At the r2SCAN+D3(BJ) level, the Zn4SSe2Te (11-20) surface [R3m, no. 160] (4.0 Å film) shows a surface energy of 0.4 J/m².